{"compound": "Hf2 N2 S1", "space_group": "I4/mmm", "method": "AM05", "mean atomic volume [Å3/atom]": 20}
{"compound": "Ga2 In2 N2 P1 Sb1", "space_group": "Pm", "method": "r2SCAN+SOC", "mean atomic volume [Å3/atom]": 19}
{"compound": "ordered YP0.25Sb0.75", "space_group": "Cmmm", "method": "GGA-PBEsol", "mean atomic volume [Å3/atom]": 27}
{"compound": "Mo5 Si4 Ti1", "space_group": "P4/mmm", "method": "GGA-PBEsol", "mean atomic volume [Å3/atom]": 14}
{"compound": "K3AuSeS", "space_group": "R3c", "method": "LDA", "mean atomic volume [Å3/atom]": 31}
{"compound": "Hf3C2F", "space_group": "P-3m1", "method": "HSE06", "mean atomic volume [Å3/atom]": 13}
{"compound": "Zr4N2TeSe", "space_group": "P-6m2", "method": "N12", "mean atomic volume [Å3/atom]": 16}
{"compound": "C1 Cr1 Hf1", "space_group": "P3m1", "method": "rMS-RPBEl", "mean atomic volume [Å3/atom]": 13}